DFT results

r²SCAN predicts that a slab model of the (001) surface of ZrAgAl (about 11 Å thick (on the ordered crystal's own axes), with Cu for the outermost Ag) has a vacuum work function of 3.81 eV.

GGA-PBEsol gives tetragonal Co$_3$NiCu$_3$ (100) [I4mm] (3.7 Å film) a vacuum work function of 4.48 eV.

r²SCAN predicts that tetragonal ZrNbN (100) [P4/nmm] (8.2 Å film) has a vacuum work function of 3.18 eV.

MS0 predicts that orthorhombic IrRh (010) [Pmmn] (11.4 Å film) has a vacuum work function of 5.45 eV.

BEEF-vdW gives a slab model of the (10-10) surface of Sc$_3$Pt$_2$Ga$_3$ (about 12 Å thick (on the ordered crystal's own axes)) a vacuum work function of 3.84 eV.

r2SCAN+rVV10 predicts that tetragonal Sc$_4$Ge$_2$O (100) [I4/mmm] (4.1 Å film) has a vacuum work function of 3.12 eV.

r2SCAN+SOC predicts that tetragonal Hf$_2$TiRh$_3$ (101) [P4/mmm] (8.8 Å film) has a vacuum work function of 3.98 eV.

GGA-PBEsol predicts that the (010) surface of Hf2PtGe2 [C2/m] (6.1 Å film) has a vacuum work function of 4.52 eV.

HSE gives the (111) surface of CoPt3 [Pm-3m] (4.4 Å film) a vacuum work function of 5.30 eV.

GGA-PBEsol gives tetragonal CrRh$_2$ (110) [I4/mmm] (9.4 Å film) a vacuum work function of 4.88 eV.

GGA-PBEsol gives the (101) surface of Hf2PdH2 [I4/mmm] (12.2 Å film) a vacuum work function of 3.78 eV.

HSE gives a slab model of the (010) surface of W$_4$B$_3$ (about 8 Å thick, with Mo for the outermost W) a vacuum work function of 4.45 eV.

r2SCAN+SOC predicts that orthorhombic BaRu$_2$Ge$_2$ (100) [Fddd] (9.5 Å film) has a vacuum work function of 3.76 eV.

GGA-PBEsol gives a slab model of the (101) surface of RhAuIn$_4$ (about 7 Å thick ({111} on the underlying cubic axes)) a vacuum work function of 4.14 eV.

WC gives a (001) slab of orthorhombic sodium iron trifluoride (NaFeF$_3$) [Pnma] (8.1 Å film) a vacuum work function of 3.36 eV.

DFT-LDA predicts that the (0001) surface of RhZn2Ga [P63/mmc] (15.8 Å film) has a vacuum work function of 4.48 eV.

DFT-LDA predicts that a (001) film of VP4 (about 8 Å thick, with Sb for the outermost P) has a vacuum work function of 4.90 eV.

GGA-PBEsol predicts that tetragonal TiTaMo$_2$ (110) [P4mm] (11.1 Å film) has a vacuum work function of 4.62 eV.

N12 predicts that tetragonal PtAuSn$_4$ (101) [P4/mmm] (7.6 Å film) has a vacuum work function of 3.74 eV.

GGA-PBEsol predicts that a Pb dopant on a Bi site in a sheet of NiBi$_2$F$_8$ (1 in 6) (remark: not the ground state) has a vacuum work function of 7.56 eV.

TM gives a (11-20) film of PdTe (about 10 Å thick, with Pt for the outermost Pd) a vacuum work function of 4.67 eV.

HSE gives tetragonal CaNi$_4$Sn$_6$ (100) [I-42m] (10.1 Å film) a vacuum work function of 4.31 eV.

HISS predicts that tetragonal Pt$_5$Au (110) [P4/mmm] (9.9 Å film) has a vacuum work function of 5.75 eV.

r²SCAN gives tetragonal Sc$_6$RuCo (100) [I4/mmm] (4.4 Å film) (remark: doubtful) a vacuum work function of 3.29 eV.